First-principles data

| Formula | Space group | Method | Permittivity at 633 nm (ε1) | Permittivity at 633 nm (ε2) |
|---|---|---|---|---|
| Ca2AuGa7 | P4mm | r²SCAN | -2.6 | 31 |